DFT results

Within r2SCAN shifted to the HSE06 gap, KNp(SO4)2 (P-1, no. 2) is found to have a direct absorption onset at α = 1 μm⁻¹ of 4.15 eV, a computed offset of the absorption onset above the band gap of 0.06 eV, a direct absorption onset at α = 10 μm⁻¹ of 6.29 eV, a linear absorption coefficient (direct transitions, 589 nm) of 0.00 per μm and a maximum theoretical PV efficiency for a 0.5-micrometer-thick absorber (direct absorption only) of 0.0 %.
Sr2Ag2In (P4/mbm) was studied in DFT (r2SCAN), where its computed VBM–CBM gap equals 0.00 eV.
Within r2SCAN shifted to the HSE06 gap, Tl3Sr2BiO8 (R3m) is found to have a refractive index at 589 nm (E ⊥ c) of 2.38 and a refractive index at 589 nm for light polarized along c of 2.41.
C4H10ClF2N (P21/c) was studied in r2SCAN+rVV10, where its closest H–N contact distance equals 1.04 angstrom, its closest C–H contact distance equals 1.09 angstrom, its closest C–F contact distance equals 1.41 angstrom and its closest H–Cl contact distance equals 2.03 angstrom.